| Crystal | System | Theory | Remark | Result |
|---|---|---|---|---|
| densified amorphous SiO2 | one H2O molecule, at one cell's bottleneck, in a ring of 6 Si and 6 O atoms, centred 2.13 Å from the nearest atom of the undisturbed glass, closest contact H to O 1.92 Å | r2SCAN+rVV10 | not checked against measurements; the glass is a bond-switching model | permeation activation energy EP (maximum along the most favorable pathway through the glass, measured from the free gas) 1.14 eV; overall diffusion barrier along the optimal minimum-energy path (MEP) through the glass, referenced to the lowest-energy site 1.54 eV; zero-point energy (ZPE) correction to the energy barrier for permeation 0.13 eV |
| PSG with a 1:8 P:Si atomic ratio (modeled as Si32P4O74) | one He atom, at the bottleneck of one simulation cell, within a ring of 12 Si, 1 P and 13 O, centered 2.22 Å from the nearest atom of the unperturbed glass, shortest contact He···O 2.33 Å | rev-vdW-DF2 on r2SCAN+rVV10 geometries | not checked against measurements; the glass is a bond-switching model | permeation activation energy EP (maximum along the most favorable pathway through the glass, measured from the free gas) 0.25 eV; overall diffusion barrier along the optimal minimum-energy path (MEP) through the glass, referenced to the lowest-energy site 0.30 eV |